Computed values

rev-vdW-DF2 gives P-precovered Ir(111) (5.0 P per nm²) with adsorbed Ir(PF3)4 (1.61 nm² cell) a shortest Ir–P bond length between adsorbate and surface of 2.50 Å, a maximum Ir-P bond length within the adsorbate of 2.25 Å and a maximum F-P bond length within the adsorbate of 1.58 Å.